Computed values

scandium gallium aluminum oxide ScGa₂AlO₆ [Cm, #8] by r2SCAN meta-GGA (remark: doubtful: it includes the strain energy of another functional's geometry) → E_f -2.76 eV atom⁻¹
Bi₃Te₂Se [P3m1, #156] by PET-OMat-S+D3(BJ) (machine-learned potential) (remark: without LO-TO splitting) → top zone-centre optical mode 155 cm^-1
InBNP [P3m1] by revTPSS → mean density of states in a window of roughly ±0.2 eV centred on EF 0.348 states/eV per atom
silver tin arsenide AgSnAs [P4₂/mmc, #131] by PET-OMAD-S (machine-learned potential) → E_f 0.25 eV atom⁻¹
scandium iron germanide ScFe₂Ge₂ [Pbcm, #57] by DFT (PBE) → V/N 14.4 Å³ per atom
indium orthotantalate [P2/c, #13], on the lattice of GdTaO4 by CHGNet 0.3.0 (machine-learned potential) → frequency of the lowest Γ-point optical mode (negative values denote imaginary frequencies) 65.74 cm^-1
GaS, sheet by DFT (PBE) → electron affinity 3.94 eV
cobalt iridium silicide Co₃Ir₂Si₁₀ [R3̄m, #166] by r2SCAN meta-GGA → E_f -0.44 eV atom⁻¹